Calculated properties

Formula; Symmetry; System; Functional; Remark; Result
BAs (boron arsenide); No. 216; C substituting for B at the (111) coherent twin boundary, rotational twin, +1 charge state, energy zero at its bulk site on the lower-energy side of the polar interface; HSE06 on r²SCAN geometries (VASP); "not checked against measurements; uncertain by about 0.005 eV from the potential step across the fault"; "E_site (hexagonal stacking, 1.1 Å from the fault midplane toward the anion face) 0.013 eV; site energy at 1.7 Å from the fault center toward the cation face (cubic stacking) 0.049 eV"
the reaction CH3OH* → CH3O* + H* on Mo(110) precovered with 4.5 N(CH3)2 per nm²; -; 1.12 nm² cell; harmonic transition-state theory on RPBE//rev-vdW-DF2; the layer rearranges into a higher form than its reference, and a lower one may exist; log10 of the reverse rate constant in s⁻¹ at 300 °C, per site at unit coverages -1.2
bare monoclinic HfO2(-111); -; "F atom (in F4W; bonded to W, and to Hf of the surface; F-W 2.25 Å, F-surface Hf 2.06 Å) of the adsorbed product of the step WF5* → WF4* + F* (earlier: WF6 dissociates at its bond to F), coverage 0.76 per nm²"; PBEsol ΔSCF on r²SCAN+rVV10 geometries; "not checked against measurements; the product may have lower forms"; F 1s binding energy shift relative to F bonded to W in gas-phase WF₆ -3.30 eV
amorphous indium gallium zinc oxide with an atomic ratio of In:Ga:Zn = 1:4:1; -; "Ga atom (neighbours O at 1.85, 1.86 and 1.95 Å; H at 1.61 Å; nearest metal Ga at 3.11 Å; 1.61 Å from the defect) at an O vacancy holding two H (charge +2; as one H on metal and a hydroxyl; the missing O was bonded to 2 Ga and 1 Zn; nearest metals Ga at 1.8 Å, Ga at 1.9 Å, Zn at 2.6 Å, Ga at 2.9 Å and Ga at 3.7 Å)"; DFT (r2SCAN); "not checked against measurements; a learned potential made the glass; without the cell's charged background, about 0.2 eV higher per unit of positive charge; with the core hole its sign may differ"; "initial-state contribution to the Ga 1s binding energy shift from the average over Ga atoms in the defect-free film 0.32 eV; Ga 1s BE shift (initial state only, same atom, defective minus pristine) 0.30 eV"
reaction MoH2Cp2* → MoHCp2* + H* on Si-terminated tetragonal MoSi2(112) precovered with 7.3 H per nm²; -; surface cell area 1.65 nm²; harmonic transition-state theory on r²SCAN+rVV10//rev-vdW-DF2; "the same calculation in rev-vdW-DF2 missed its lab check on clean surfaces' barriers; the surface itself rearranges; any barrier to entering the layer is left out; may be too fast, as any rise to the separated fragments isn't counted"; log10 of the probability of reaction per impinging gas molecule at 300 °C, provided the layer does not block it 0.0
O-site F dopant in a-Ga₂O₃; -; O site originally coordinated by three Ga atoms at 1.85, 1.85 and 1.96 Å; HSE06 (relaxed in HSE06); "a learned potential made the glass; not checked against measurements; one site in one model"; Fermi level, counted upwards from the conduction band minimum, at which the ion takes two electrons and parts into a neutral O vacancy and a distant ion (charge +1) -0.04 eV
amorphous ternary oxide containing indium and gallium in a mole ratio of 1 to 5; -; "O atom (bonded to 3 Ga; 3.52 Å from the defect) at an O vacancy holding two H (charge +2; as one H on metal and a hydroxyl; the missing O was bonded to 3 Ga; nearest metals Ga at 1.9 Å, Ga at 1.9 Å, Ga at 3.1 Å, Ga at 3.8 Å and Ga at 3.9 Å)"; HSE06 on r²SCAN geometries; "such values missed their lab check; a learned potential made the glass"; ¹⁷O NMR quadrupolar coupling parameter C_Q 4.42 MHz
bare CoSi2(111), ending in a Si-Co-Si trilayer; -; ordered monolayer of the amine C12H27N (R-NH2 → RNH2*, R = dodecyl), packing density 4.1 molecules/nm², 2 per supercell; rev-vdW-DF2; "this kind of calculation missed its lab check; such tilts were far too large; not every molecule is bonded to the surface"; average angle between the molecular tails and the surface normal 42 deg
clean, distorted cubic TaN(100) surface; -; "surface Ta atom (bonded to 4 N, and to C of the adsorbate; 0.7 Å below the adsorbate-free surface's top heavy atom; one of 2 alike) beside reacted CF (split into C (on N and Ta) and F (on Ta)), 0.65 nm⁻² coverage"; RPBE ΔSCF on r²SCAN+rVV10 geometries; "its lab check passed, but had no case like this; the thin slab distorts; the surface is metastable, as it has a lower form; the slab is probably too thin, so it may be 0.4 eV off; its calibration, in a metal, may not carry over; other products may be lower"; Ta 4f7/2 core-level binding energy relative to EF (calibrated against one experimental peak) 23.49 eV
amorphous ternary oxide containing indium and gallium in a mole ratio of 3 to 1; -; "O atom (bonded to 3 In and 1 Ga; 3.44 Å from the defect) at interstitial H (charge -1; as a hydroxyl; nearest metals Ga at 2.7 Å, Ga at 2.7 Å, In at 2.8 Å, In at 2.8 Å and Ga at 3.2 Å)"; HSE06 on r²SCAN geometries; "such values missed their lab check; a learned potential made the glass; metals trap two of the electrons, and in HSE06 such forms are almost never as stable as charge +1; includes a lasting rearrangement of the glass"; ¹⁷O NMR quadrupolar coupling parameter C_Q 2.66 MHz
α-quartz silica; -; As replacing Si neighboring C replacing O, spin magnetic moments of 2 and 1 μB in charge states +3 and +2, respectively, metastable in charge state +2; hybrid DFT (HSE06); "it has rearranged away from the named sites; one charge is never the lowest (negative U); the same atoms are lower as another defect; the spin is unsure; the pair isn't bound at some charges; an unsure charge correction; such values missed their lab check"; free-to-bound emission linewidth at 0 K (electron capture in charge state +3) 0.64 eV
fluorinated α-Al₂O₃(0001) with 10.2 F/nm²; -; reaction Al* + 3 F* + 2 NMe3(g) → Al vacancy + AlF3(NMe3)2(g) at a top Al atom (originally bonded to 3 F and 3 O), surface: rebuilt, cell area: 1.37 nm²; r²SCAN+rVV10; "not checked against measurements; the surface has many rebuilt forms, and lower ones may exist"; energy change of the overall reaction per etched atom 1.58 eV
wurtzite AlN alloyed with Be and Ti at 4.17% and 4.17% of the cation sites, respectively; -; zero stress, one Al₄₄Be₂Ti₂N₄₈ SQS supercell, best unconstrained minimum-energy path found for switching 48 f.u.; r²SCAN+rVV10; not checked against measurements; transition-state energy for polarization switching, relative to the initial polar state 83.6 meV per formula unit
GaN (gallium nitride); -; Re replacing Ga, charge +1, spin 1/2, about Cs symmetry, nucleus: Ga with 4 N at 1.94 to 1.97 Å, 3.34 Å from the atom with the most spin; hybrid DFT (HSE06); -; "⁶⁹Ga quadrupole coupling constant -4.07 MHz; quadrupolar asymmetry parameter ηQ 0.88; spin-up minus spin-down electron count in the atom's Voronoi cell 0.002 electrons; d contribution to the site's PAW-sphere spin magnetisation 0.001 electrons"
AlN (aluminum nitride); -; Ge replacing Al neighboring Y replacing Al, charge 0, spin 1/2, about C1 symmetry, nucleus: N with 2 Al at 1.83 to 1.84 Å, 1 Ge at 1.91 Å and 1 Y at 2.19 Å, 1.91 Å from the atom with the most spin; hybrid DFT (HSE06); this charge is never the stable one; "isotropic hyperfine parameter A_iso of ¹⁴N 44.6 MHz; nitrogen-14 anisotropic hyperfine parameter (A∥ − a)/2 5.99 MHz; spin-up minus spin-down electron count in the atom's Voronoi cell 0.126 electrons; spin-up minus spin-down s occupation in the atom's PAW sphere 0.015 electrons; p-projected spin magnetization within the atom's PAW sphere 0.076 electrons"
GaP (gallium phosphide); -; N replacing P neighboring Zn replacing Ga, charge -1, C3v symmetry, local vibrational mode: the 2nd highest of 2; RPBE at r²SCAN's lattice; -; harmonic frequency calculated in the 64-atom host supercell with one k-point 448 1/cm
clean Ge(100) surface with the p(2×2) buckled-dimer reconstruction; -; recoil ejection of Ge from the surface, one trajectory, outermost Ge atom holding 3 Ge-Ge bonds to the surface given 11.08 eV at 50° from the outward surface normal, random unshadowed azimuth, cell area 1.28 nm², T = 0 K; r²SCAN molecular dynamics; -; "local magnetic moment in the atomic spheres of the Ge at 14.84 fs 0.00 μ_B; local magnetic moment in the atomic spheres of the Ge at 31.52 fs 0.33 μ_B; local magnetic moment in the atomic spheres of the Ge at 52.01 fs 0.60 μ_B; local magnetic moment in the atomic spheres of the Ge at 73.75 fs 0.68 μ_B; local magnetic moment in the atomic spheres of the Ge at 100.67 fs 0.70 μ_B; local magnetic moment in the atomic spheres of the Ge at 127.54 fs 0.68 μ_B"
OH-functionalized amorphous InGaZnO₄ (6.9 groups/nm²); -; reaction O-H* + GaMe3 → O-GaMe2* + CH4 (first ligand exchange), 1.16 nm² supercell; HSE06-D3(BJ)//r²SCAN+rVV10; "not checked against measurements; one patch of a glass that a learned potential made"; "binding energy of the reactant to the surface (negative if bound) -1.31 eV; reaction energy from separated reactants to separated products -2.02 eV; energy change on going from infinitely separated reactants to surface-bound products, before any desorb -2.31 eV; desorption energy E_des of the gaseous product 0.28 eV"
monoclinic zirconium dioxide; No. 14; Ga replacing Zr neighboring La replacing Zr, charge -1, spin 1/2, about C1 symmetry, nucleus: O with 1 Ga at 1.93 Å, 1 O at 2.12 Å, 1 Zr at 2.13 Å and 1 La at 2.48 Å, 2.12 Å from the atom with the most spin; PBEsol on HSE06 geometries; this charge is never the stable one; "¹⁷O Fermi contact term -46.0 MHz; anisotropic ¹⁷O hyperfine coupling constant b (A∥ = a + 2b) -67.0 MHz; spin-up minus spin-down electron count in the atom's Voronoi cell 0.430 electrons"
NiAl (nickel monoaluminide); No. 221; Ta randomly substituted for Al, defects on 11.8 out of 100 sites in the crystal or 24% of aluminum positions, ferromagnetic start, no atomic motion, orientational average, majority and minority spins conducting in parallel; r²SCAN + Kubo-Greenwood on PBEsol geometries; "spin mixing could raise it; this functional tends to overestimate metals' moments"; "residual (zero-temperature) resistivity 107 micro-ohm cm; ρ_res/c (c = defect concentration) 9.1 μΩ cm per % of sites"
otherwise H-terminated Si(110); -; "band of the symmetric C-H stretch of CH3 bonded to Si (mixed with the symmetric C-H stretch of CH3 bonded to Ga; one mode per cell) at the reacting site after the step Ga(CH3)3(g) → Ga(CH3)2* + CH3* (at two bonded surface atoms (bare Si and bare Si)), cell area 1.3 nm²"; r²SCAN+rVV10; "not checked against measurements; the product may have lower forms"; surface-normal component of the infrared intensity per cell 7.6 km/mol
Rh(111) with no preadsorbed species; -; "band of the C-H stretch of CH3 bonded to N (the higher in wavenumber of 2 such; 2 modes per cell) at the reacting site after the step SiMe3(NMe2) → SiMe3* + NMe2*, cell area 1.0 nm²"; rev-vdW-DF2; "such values missed their lab check in r2SCAN+rVV10; the product may have lower forms"; harmonic band position averaged over modes with intensities as weights 2914 1/cm
amorphous In-Ga-Zn oxide (In:Ga:Zn = 3:2:1); -; "O atom (bonded to 1 Ga and 2 Zn; 2.84 Å from the defect) at interstitial H (charge -1; as H on metal; nearest metals Ga at 1.6 Å, Zn at 1.8 Å, Ga at 2.9 Å, Ga at 3.2 Å and In at 3.4 Å)"; DFT (r2SCAN); "such values missed their lab check; a learned potential made the glass; usually not the lowest form at this charge"; "¹⁷O NMR quadrupolar coupling parameter C_Q 4.98 MHz; ηQ 0.73"
amorphous ternary oxide containing indium and zinc in a mole ratio of 2 to 1; -; O atom (bonded to 2 In and 2 Zn at 2.00 to 2.23 Å), quenched structure 7, no defects; HSE06 on r²SCAN geometries; "such values missed their lab check; a learned potential made the glass"; ¹⁷O NMR quadrupolar coupling parameter C_Q -2.80 MHz
(10-10) surface of LaCl₃; -; reaction La(dmpe)* + 3 Cl* → La vacancy + LaCl3(dmpe)(g) (dmpe = 1,2-bis(dimethylphosphino)ethane) at a top La atom (originally bonded to 8 Cl), 1.96 nm² surface cell; HSE06-D3(BJ)//r²SCAN+rVV10; not checked against measurements; ΔE_des of the etch product 5.41 eV
the reaction Si2H6* → SiH3SiH2* + H* on Si-terminated MnP-type RhSi(011) (axes b < a < c) precovered with 4.4 CH2CHCH2 per nm²; -; 1.58 nm² cell; harmonic transition-state theory on rev-vdW-DF2; "this method missed its lab check on clean surfaces' barriers; the barrier may be too high, as the path starts above the reactants' lowest state; the layer rearranges into a higher form than its reference, and a lower one may exist; the saddle is mainly another motion than the bond's breaking"; log10 of the probability of reaction per impinging gas molecule at 300 °C, provided the layer does not block it -11.7
MgO (magnesium oxide); -; Sb replacing Mg, in the q = -1 charge state; HSE06 (partly with r²SCAN force constants) + T-matrix; "not checked against measurements; the defect's scattering is probably a little low; a charged defect's resonance can depend on the cell's size"; lowest resonance frequency in phonon scattering from the phase shifts, including broad resonances 1.8 THz
bixbyite In2O3; Ia-3; Al on In's site next to Si on In's site, charge +1, C1 symmetry, local vibrational mode: the 4th highest of 8 found about its light atoms, mainly a stretch of O-Si; DFT (r2SCAN); "its lab check passed, but had no case like this; the structure may be metastable in r2SCAN; the defect has a further local mode, which wasn't calculated"; "harmonic wavenumber ν̃ 707 1/cm; wavenumber ν̃ in the harmonic approximation (Si-30 replacing Si-28 on the defect's Si site) 703 1/cm; harmonic vibrational frequency with ¹⁸O substituted for ¹⁶O at an O site 1.70 Å from the defect Si atom 695 1/cm"
amorphous ternary oxide containing indium and zinc in a mole ratio of 1 to 2; -; Zn atom (bonded to 4 O at 1.90 to 2.01 Å), quenched structure 3, no defects; DFT (r2SCAN); "such values missed their lab check; a learned potential made the glass"; "⁶⁷Zn quadrupole coupling C_Q (eQV_zz/h) -16.9 MHz; ηQ 0.78"
aqueous cleavage of the Si-N bond of Si(NH₂)(OH)₂-NH₂ (a cluster model of silicon nitride) by the HO₂⁻ anion with its O-O bond intact; -; 3 additional explicit water molecules, 1 M etchant, associative pathway, not the lowest path found; LC-ωPBE-D3(BJ)/SMD//B3LYP-D4; "this method missed its lab check; ωB97M-V's Si-N barriers are far below those from measured etch rates"; activation free energy at 25 °C (largest rise from the reactants or any earlier minimum) 41.0 kJ/mol
aqueous Si–N cleavage in a silicon nitride cluster model (ring Si(NH₂)₂NH(SiH₂NH)₃, site Si(NH₂)₂-NH, etchant H₃PO₄); -; 3 added explicit waters, c(etchant) = 1 mol/L, along the associative path; LC-ωPBE-D3(BJ)/SMD//B3LYP-D4; "this method missed its lab check; ωB97M-V's Si-N barriers are far below those from measured etch rates"; "activation free energy at 25 °C (largest rise from the reactants or any earlier minimum) 32.6 kJ/mol; lg(k/s⁻¹) per bond from Eyring theory at 25 °C and c(etchant) = 1 mol/L 7.1"
CO adsorbed on Ir(211) precovered with 9.1 O per nm²; -; 1.09 nm² cell; r²SCAN+rVV10//rev-vdW-DF2; "the same calculation in rev-vdW-DF2 missed its lab check on clean surfaces; the layer has a lower arrangement that the search missed; the search may have missed a lower arrangement of the layer"; "binding energy to the surface (negative if bound) -2.19 eV; ΔE_ads relative to the clean surface (positive = weaker adsorption) 0.53 eV"